[ωB97M-V//r2SCAN+rVV10] hydrogen-terminated Si(001)-2×1 surface, in-plane strain +1.5% (positive = tensile), reaction H* + H* → H2(g) (recombinative desorption; both atoms leave one Si atom) with both atoms from the first of two neighbouring top atoms that aren't dimerised (SiH-H and SiH-H), periodic surface cell, 2.44 nm² (remark: r2SCAN+rVV10 missed its lab check on barriers; includes a rearrangement after desorption): energetic span of the reaction path, desorption included (largest rise from any state to a later one) = 2.05 eV
[PBE0-D4//rev-vdW-DF2] solid Zn2(C6H12NS2)4 (C6H12NS2 has SMILES CCN(C(=S)[S-])C(C)C), 2 formula units per primitive cell of the P21/c molecular crystal (remark: the same calculation in rev-vdW-DF2 missed its lab check on differences between like compounds; melting and decomposition are ignored; this method overstates metal-organics' vapor pressures, on average over tenfold): base-10 logarithm of the vapor pressure in Pa at 25 °C = -7.1, base-10 logarithm of the vapor pressure in Pa at 175 °C = 1.5, base-10 logarithm of the vapor pressure in Pa at 225 °C = 3.2, base-10 logarithm of the vapor pressure in Pa at 275 °C = 4.6, sublimation temperature T_sub at a vapour pressure of 1 mmHg = 465 K
[LAK on r2SCAN geometries] low-density a-InGaZnO4 model with ρ = 5.24 g·cm⁻³, O atom (bonded to 1 In and 3 Zn at 1.97 to 2.18 Å), defect-free quenched configuration #8 (remark: such values missed their lab check; a learned potential made the glass): C_Q(¹⁷O) = 1.20 MHz
[r²SCAN] RuAl (Pm-3m), under a constant hydrostatic tension of 2 GPa, in shear on (110) along [001], other stresses relaxed, stress and strain counted from the hydrostatic state (remark: not checked against measurements; run without spin, though a magnetic state lies lower at the highest stress; approximate; only a few wavevectors were tested): true stress at the onset of the first instability (soft phonon mode) = 17.3 GPa, engineering shear strain γ at first instability = 18.2 %
[HSE06 (relaxed in HSE06)] Cl on O's site in amorphous In-Ga-Zn oxide (In:Ga:Zn = 1:3:2), at an O site originally bonded to Ga at 1.89 Å, Zn at 1.99 Å, Zn at 1.99 Å, Zn at 2.00 Å (remark: a learned potential made the glass; not checked against measurements; one site in one model; includes a lasting rearrangement of the glass): reaction energy Er for occupying the vacant O site from ½Cl2 (charge state going from 0 to +1, electron chemical potential at the CBM, negative if downhill) = -1.79 eV, reaction energy Er for occupying the vacant O site from ½Cl2 (charge state going from +2 to +1, electron chemical potential at the CBM, negative if downhill) = -1.43 eV
[ωB97M-V/SMD//B3LYP-D4 with no outer waters] aqueous equilibrium [MoO3(H3SiO4)]⁻ + H4SiO4 ⇌ [MoO2(H3SiO4)2(OH)]⁻, ligand, in any protonation state: silicate (remark: not checked against measurements, and ωB97M-V/SMD's mean absolute error on binding constants is 8.1 log units): decimal logarithm of the equilibrium constant K at 25 °C = -6.1, standard reaction Gibbs energy at 25 °C = 34.8 kJ/mol
[DD-r2SCAN + one-dimensional multiphonon theory with HSE06 coupling] monoclinic HfO2 (P21/c, monoclinic), Bi at the Hf position (BiHf), spin magnetic moments of 1 and 0 μB in charge states 0 and -1, respectively (remark: one charge is never the lowest (negative U); the host also self-traps holes; other routes probably dominate; such values missed their lab check badly, and real capture can be far faster): hole capture cross-section σp at 300 K via direct multiphonon emission, defect charge q = -1 before capture = 4.8e-22 cm²
[RPBE + harmonic transition-state theory on rescaled rev-vdW-DF2 geometries and vibrations] inward hopping of N atoms at the Al-terminated (001) facet of θ-CuAl2, N coverage 5.5 nm⁻² (4 per cell), least strongly bound atom, lowest-energy subsurface site at depth ≤ 2.15 Å → lowest-energy site at depth 2.15–4.3 Å, others stay on the surface (remark: not checked against measurements; a whole plane shifted sideways, so it may depend on the slab's size): log₁₀(k/s⁻¹) at 200 °C = 3.4, log₁₀(k/s⁻¹) at 300 °C = 5.1, log₁₀(k/s⁻¹) at 400 °C = 6.3